Computed values

Crystal & System & Method & Remark & Result \\
\hline
(101) face of α-cristobalite SiO$_2$ functionalized with 4.9 Si–H per nm² & one impact of a neutral 25 eV Ar atom, incident along the normal, aimed at a point 0.1 Å from the highest Si atom, on a line that passes 0.68 Å from H 1.3 Å above the top and 0.10 Å from Si at the top, slab at 0 K & r²SCAN molecular dynamics & not checked against measurements; a longer run might end differently; one trajectory, not a mean & N$_{broken}$ (slab bonds, final) 0.00 \\
H-terminated Si(100)-(2×1) (one H per dimer atom) & one impact of a neutral 50 eV Ar atom, incident at 55° from the normal, on a line that passes 1.74 Å from H 1.4 Å above the top and 0.54 Å from H 1.4 Å above the top, slab at 0 K & r²SCAN molecular dynamics & not checked against measurements; a longer run might end differently; one trajectory, not a mean & N$_{broken}$ (slab bonds, final) 0.00 \\
fluorinated monoclinic HfO$_2$(-111) at a coverage of 18.3 F nm⁻² & one impact of a neutral 50 eV Ar atom, incident along the normal, aimed at a point 0.1 Å from the highest atom, which is F, on a line that passes 0.08 Å from F 1.8 Å above the top and 0.69 Å from Hf at the top, slab at 0 K & r²SCAN molecular dynamics & not checked against measurements; one trajectory, not a mean & number of the slab's bonds left broken between the atoms that remain, after relaxing 7; number of bonds created between the surviving slab atoms after relaxation 8 \\